Calculated properties

* In3TeSe3 (R-3): r2SCAN+rVV10 ΔE_f -0.50 eV/atom
* Cu8Ga (I4/mmm): r²SCAN ΔE_f -0.04 eV/atom
* orthorhombic CuS (Cmcm): r2SCAN+rVV10 ΔE_f -0.28 eV/atom; vs lab value: CuS (hexagonal, P63/mmc): formation enthalpy = -53 kJ/mol
* HgAsP (R3m): r2SCAN+rVV10 ΔE_f 0.06 eV/atom
* V3Si2O8 (Pc): r2SCAN+U ΔE_f -2.73 eV/atom
* TaNi4Al3 (R-3m): r2SCAN+rVV10 ΔE_f -0.53 eV/atom
* Hf2Co (I4/mcm): r²SCAN ΔE_f -0.21 eV/atom
* YbZn2Sb2 (P-3m1): r²SCAN ΔE_f -0.54 eV/atom